Computed values

Q: What does rev-vdW-DF2 give for an ordered monolayer of the silanetriol C4H12O3Si (O-H* + R-Si(OH)3 → O-Si(OH)2R* + H2O, R = butyl) on hydroxylated rutile SnO2(110), with 4.7 terminal OH and 4.7 bridging OH per nm² (3.11 molecules per nm², 2 per cell) (remark: not checked against measurements; sensitive to the slab's thickness; the silanes aren't cross-linked; includes a rearrangement of the surface)?
A: The energy change per molecule on reaction of the gas with the uncoated surface (negative if energy is released) is -0.73 eV and the ΔE_rxn per unit area (vs uncoated surface + gas, negative if exothermic) is -2.3 eV/nm².

Q: What does rev-vdW-DF2 give for an ordered monolayer of the thiol C4H10S (R-SH → RS* + H*, R = butyl, H* on a surface anion) on ZrO2(001) (monoclinic, clean surface) (grafting density 3.73 molecules/nm², 1 per simulation cell) (remark: not checked against measurements; the surface may rebuild to a lower form)?
A: The energy change per molecule on reaction of the gas with the uncoated surface (negative if energy is released) is -1.66 eV and the ΔE_rxn per unit area (vs uncoated surface + gas, negative if exothermic) is -6.2 eV/nm².